Within r2SCAN meta-GGA, In incorporated on the Sn sublattice in ordered chalcopyrite zinc tin phosphide (1/8 substitution) is found to have an a of 5.628 Å, a cell parameter along the c axis of 11.38 Å, a mean dopant–neighbour distance over the 4 closest atoms of 2.536 Å and a per-atom volume change ΔV/V0 of -0.169 %.
Ti8C5 (R-3m) was studied in r2SCAN meta-GGA, where its a equals 6.127 Å and its cell parameter along the c axis equals 14.86 Å. As measured, it has a = 6.115, c = 14.9 Å (trigonal ordered).
Cr incorporated on the Mn sublattice in rutile manganese(II) fluoride (P42/mnm) (1/8 substitution) was studied in DFT (PBEsol), where its a equals 4.824 Å, its cell parameter along the c axis equals 3.302 Å, its mean dopant–neighbour distance over the 6 closest atoms equals 2.111 Å and its per-atom volume change ΔV/V0 equals -0.423 %.
Si incorporated on the N sublattice in Ga2Al2NP3 (C2) (1/4 substitution) was studied in DFT (PBE), where its a equals 11.91 Å, its cell parameter along the b axis equals 5.298 Å, its cell parameter along the c axis equals 5.303 Å, its mean dopant–neighbour distance over the 4 closest atoms equals 2.376 Å and its per-atom volume change ΔV/V0 equals 4.556 %.